Simulation summary

Crystal & Space group & Method & Result \\
\hline
monoclinic Sr$_2$Si$_3$O$_8$ & P2$_1$/c & r2SCAN meta-GGA & hole self-trapping energy 1.37 eV; STH level depth 2.99 eV; depth of the small hole polaron state localised on oxygen 2.99 eV \\
Sr6Fe4O13 & Cmmm & r²SCAN+U & volume 13.2 Å³ per atom \\